{"formula": "rutile-structured TiO₂ with 2 aluminum substituted for titanium and 1 missing oxygen atom per 16 formula units", "case": "lowest arrangement found, (101) film strained 50% of the way to the lattice of SnO2, space group P1, the ideal rutile cell's axes", "xc": "PBEsol on r2SCAN+rVV10 geometries", "remark": "not checked against measurements; the rutile cell can't hold a distortion that may lower it; for one orientation of the dopants", "avg. Al Born effective charge (BEC, aa component) [e]": 3.90, "mean aluminum dynamical effective charge along the b axis [e]": 3.91, "mean Al Born charge Z* parallel to the c axis [e]": 3.52, "avg. Ti Born effective charge (BEC, aa component) [e]": 5.24, "mean titanium dynamical effective charge along the b axis [e]": 5.26, "mean Ti Born charge Z* parallel to the c axis [e]": 6.94}
{"formula": "perovskite SrTiO3 with 1 Al for Ti and 1 Nb for Ti in 4 formula units", "case": "lowest arrangement found, stress-free, space group P4/m, pseudocubic axes a ≤ b ≤ c", "xc": "PBEsol on r2SCAN+rVV10 geometries", "remark": "not checked against measurements", "avg. Al Born effective charge (BEC, aa component) [e]": 4.02, "mean aluminum dynamical effective charge along the b axis [e]": 4.02, "mean Al Born charge Z* parallel to the c axis [e]": 4.06, "avg. Ti Born effective charge (BEC, aa component) [e]": 6.32, "mean titanium dynamical effective charge along the b axis [e]": 6.32, "mean Ti Born charge Z* parallel to the c axis [e]": 7.24}
{"formula": "anatase TiO2 with 2 Al for Ti and 1 O vacancy in 8 formula units", "case": "lowest arrangement found, (001) film at 0% biaxial strain, space group P-1, the ideal anatase cell's axes a ≤ b", "xc": "PBEsol on r2SCAN+rVV10 geometries", "remark": "not checked against measurements; the anatase cell is partly reconstructed", "avg. Al Born effective charge (BEC, aa component) [e]": 3.39, "mean aluminum dynamical effective charge along the b axis [e]": 2.79, "mean Al Born charge Z* parallel to the c axis [e]": 3.63, "avg. Ti Born effective charge (BEC, aa component) [e]": 5.12, "mean titanium dynamical effective charge along the b axis [e]": 5.16, "mean Ti Born charge Z* parallel to the c axis [e]": 4.95}
{"formula": "rutile TiO₂ with 1 Ti replaced by Al and 1 O by F in a supercell of 8 formula units", "case": "lowest arrangement found, (110) film at 0% biaxial strain, space group Cm, the ideal rutile cell's axes a ≤ b", "xc": "PBEsol on r2SCAN+rVV10 geometries", "remark": "not checked against measurements", "avg. Al Born effective charge (BEC, aa component) [e]": 3.59, "mean aluminum dynamical effective charge along the b axis [e]": 3.59, "mean Al Born charge Z* parallel to the c axis [e]": 3.85, "avg. Ti Born effective charge (BEC, aa component) [e]": 5.77, "mean titanium dynamical effective charge along the b axis [e]": 5.77, "mean Ti Born charge Z* parallel to the c axis [e]": 6.90}